{"formula": "Bi3SbTe2", "sg": "C2/c", "xc": "HSE06 with spin-orbit coupling", "E_inv (HSE06, negative for inverted bands) [eV]": -0.03, "HSE06 band gap including spin–orbit coupling [eV]": 0.00, "topological energy gap from the HSE06 hybrid functional [eV]": 0.00}
{"formula": "SrInCl3", "sg": "No. 63", "xc": "HSE06 with spin-orbit coupling", "E_inv (HSE06, negative for inverted bands) [eV]": 4.37, "HSE06 band gap including spin–orbit coupling [eV]": 4.03, "topological energy gap from the HSE06 hybrid functional [eV]": 0.00}
{"formula": "Sn3Se2S2", "sg": "No. 12", "xc": "HSE06 with spin-orbit coupling", "E_inv (HSE06, negative for inverted bands) [eV]": 1.04, "HSE06 band gap including spin–orbit coupling [eV]": 0.53, "topological energy gap from the HSE06 hybrid functional [eV]": 0.00}
{"formula": "Bi2GeTe4", "sg": "No. 166", "xc": "HSE06 with spin-orbit coupling", "E_inv (HSE06, negative for inverted bands) [eV]": -0.30}
{"formula": "CsCl-type CsAu", "xc": "HSE06 with spin-orbit coupling", "E_inv (HSE06, negative for inverted bands) [eV]": 1.48, "HSE06 band gap including spin–orbit coupling [eV]": 1.15, "topological energy gap from the HSE06 hybrid functional [eV]": 0.00}
{"formula": "HfTe5", "sg": "No. 63", "xc": "HSE06 with spin-orbit coupling", "E_inv (HSE06, negative for inverted bands) [eV]": -0.53, "HSE06 band gap including spin–orbit coupling [eV]": 0.00, "topological energy gap from the HSE06 hybrid functional [eV]": 0.00}
{"formula": "SrBiO2Br", "sg": "Cmcm", "xc": "HSE06 with spin-orbit coupling", "E_inv (HSE06, negative for inverted bands) [eV]": 4.61, "HSE06 band gap including spin–orbit coupling [eV]": 4.03, "topological energy gap from the HSE06 hybrid functional [eV]": 0.00}
{"formula": "KAuSe2", "sg": "No. 127", "xc": "HSE06 with spin-orbit coupling", "E_inv (HSE06, negative for inverted bands) [eV]": 2.99, "HSE06 band gap including spin–orbit coupling [eV]": 1.66, "topological energy gap from the HSE06 hybrid functional [eV]": 0.00}